r2SCAN+rVV10 gives monoclinic Na5InSe4 in P2_1/m, No. 11 an average Bader volume of Na of 10.2 Å3, an average Bader volume of In of 21.2 Å3 and an average Bader volume of Se of 46.0 Å3.
r2SCAN gives cubic Dy in Im-3m, No. 229 a Drude plasma frequency of 4.76 eV, a Fermi velocity v_F (rms) of 3.57 ×10⁵ m/s and a ρ_0λ product of 8.36 ×10⁻¹⁶ Ω m².
r2SCAN+rVV10 gives triclinic C14H18CoN12O8 in P-1, No. 2 a shear elastic modulus of 5.9 GPa, a Young's modulus of elasticity of 15.6 GPa, a lateral contraction ratio ν of 0.34, a mass per unit volume of 1.73 g cm⁻³, a modulus of hydrostatic compression of 11.3 GPa and a universal anisotropy index A^U of 13.
r2SCAN predicts that orthorhombic MgCoNi14 in Amm2, No. 38 has a mean Bader charge on magnesium atoms of 1.59 e, a mean Bader charge on cobalt atoms of -0.06 e and a mean Bader charge on nickel atoms of -0.11 e.
r2SCAN predicts that hexagonal HfCo5 in P6/mmm, No. 191 has a N(E_F) with SOC of 1.09 per eV per atom and an atomisation energy per atom including spin-orbit effects of 4.94 eV/atom.
r2SCAN predicts that BiIrS in P213 has a calculated smallest valence-to-conduction band separation at the same k-point of 1.33 eV and a calculated E_gap with SO coupling of 0.78 eV.
r2SCAN predicts that cubic Pt2NiAl in Fm-3m, No. 225 has a Drude plasma frequency of 4.57 eV, a Fermi velocity v_F (rms) of 3.67 ×10⁵ m/s, a ρ_0λ product of 11.8 ×10⁻¹⁶ Ω m² and a spin polarisation of the current of 47 %.
r2SCAN+U gives hexagonal BaSrNi2O6 in P-6m2, No. 187 a Sr quadrupolar coupling magnitude of 51.0 MHz, a highest nuclear quadrupole resonance frequency of strontium of 8.50 MHz, a V_zz(Ni) of 1.46 ×10²¹ V/m², a η_Q(Ni) of 0.00, a Ni quadrupolar coupling magnitude of 5.70 MHz and a highest nuclear quadrupole resonance frequency of nickel of 2.85 MHz.
r2SCAN predicts that BaIr2Al9 in P6/mmm has a real permittivity ε′ at 633 nm of 18 and an imaginary permittivity ε″ at 633 nm of 30.
r2SCAN+rVV10 gives C10H6F3N in P212121 a mean Bader charge on carbon atoms of 0.28 e, a mean Bader charge on hydrogen atoms of 0.09 e, a mean Bader charge on nitrogen atoms of -1.30 e and a mean Bader charge on fluorine atoms of -0.68 e.
r2SCAN gives tetragonal SrRhCuSb2 in P4/nmm, No. 129 a 4d-projected local density of states at the Fermi level per eV per strontium atom of 0.37, a 4d-projected local density of states at the Fermi level per eV per rhodium atom of 1.21, a 3d-projected local density of states at the Fermi level per eV per copper atom of 0.081, a 5s-projected local density of states at the Fermi level per eV per antimony atom of 0.043 and a 5p-projected local density of states at the Fermi level per eV per antimony atom of 0.40.
r2SCAN+rVV10 shifted to the HSE06 gap gives cubic Fr2LiLuCl6 in Fm-3m, No. 225 a static refractive index n(0) of 1.75, a high-frequency dielectric constant of 3.07, a refractive index n (λ = 589 nm) of 1.78, an Abbe number V_d of 48, a direct absorption onset at α = 1 μm⁻¹ of 6.83 eV and a calculated offset of the absorption onset above the band gap of 0.07 eV.